First-principles data

compound  case  method  remark  thermochemical threshold energy at 0 K [eV]
dissociation of an isolated WF4(OH) molecule into WF3(OH) and F⁻ upon capture of a free electron  -  B2GP-PLYP-D3(BJ)//ωB97X-D3(BJ)  not checked against measurements  1.47
the gas-phase dissociative electron attachment e⁻ + GeF(NH2)2 → Ge(NH2)2 + F⁻  -  CCSD(T)//ωB97X-D3(BJ)  not checked against measurements  -0.08
gas-phase dissociative ionization e⁻ + Ni(vtms)(CO)2 → Ni(vtms)(CO)⁺ (rearranged) + CO + 2 e⁻  vtms: vinyltrimethylsilane  ωB97M-V//ωB97X-D3(BJ)  not checked against measurements; far from the other functionals; the double hybrid and the other functionals disagree  7.83
gas-phase dissociative ionization e⁻ + Se(OH)(OMe) → Se(OH) + OCH3⁺ (rearranged) + 2 e⁻  -  CCSD(T)//ωB97X-D3(BJ)  not checked against measurements  9.64
electron-impact fragmentation of WO(NH2) gas into the positive ion WO⁺ and the negative ion NH2⁻  -  B2GP-PLYP-D3(BJ)//ωB97X-D3(BJ)  not checked against measurements  11.11
electron-attachment-induced fragmentation of vapor-phase YBr2(NH2) into YBr(NH2)⁻ and neutral Br  -  ωB97M-V//ωB97X-D3(BJ)  not checked against measurements  3.58
the gas-phase dissociative electron attachment e⁻ + AlMe2(SiH3) → AlMe(SiH3) + CH3⁻  -  B2GP-PLYP-D3(BJ)//ωB97X-D3(BJ)  not checked against measurements  3.41
gas-phase ion-pair formation e⁻ + Rh(acac)2 → Rh(acac)⁺ + acac⁻ + e⁻  acac: acetylacetonato  B2GP-PLYP-D3(BJ)//ωB97X-D3(BJ)  not checked against measurements  8.26
ion-pair process e⁻ + Ru(C2H4)(CO)4 → [Ru(C2H4)(CO)3]⁻ + [CO]⁺ + e⁻ (gas phase)  -  PBE0-D3(BJ)//ωB97X-D3(BJ)  not checked against measurements  13.81
the gas-phase dissociative electron attachment e⁻ + MoCl3(OEt) → MoCl2(OEt) + Cl⁻  -  ωB97M-V//ωB97X-D3(BJ)  not checked against measurements  -0.27
the gas-phase dissociative ionization e⁻ + PCl2(OiPr) → PCl(OiPr)⁺ + Cl + 2 e⁻  -  PBE0-D3(BJ)//ωB97X-D3(BJ)  not checked against measurements  10.85
dissociative electron capture by AsH(SiH3) in the gas phase giving AsH + SiH3⁻  -  ωB97M-V//ωB97X-D3(BJ)  not checked against measurements  1.17